Q: What does DFT-r2SCAN give for ScMg₈N₂ (scandium magnesium nitride) (P-3m1, #164)?
A: The e-ph-limited resistivity at room temperature, minimised over current direction is 7.06 μΩ·cm, the ratio of the largest to the smallest principal resistivity is 26.60, the phonon-limited resistivity at 77 K from the Ziman formula (r2SCAN) is 1.25 μΩ·cm, the r2SCAN phonon-limited TCR at room temperature is 0.386 % per K, the Drude relaxation time at room temperature (r2SCAN) is 22.6 fs and the r2SCAN plasma frequency is 4.56 eV.